{"compound": "MgNi4Ga3", "space_group": "R-3m", "system": "(10-10) surface, 4.7 Å film", "method": "r2SCAN+rVV10", "remark": "doubtful: the cells may differ in a second way, such as a distortion that only some of them made, so their differences needn't come from the stated change", "density of electronic states g(E) within roughly 0.2 eV on either side of the Fermi level [states/eV per atom]": 0.585}
{"compound": "Zn4AsP7", "space_group": "P1, no. 1", "method": "DFT-PBEsol", "formation energy [eV/atom]": -0.21}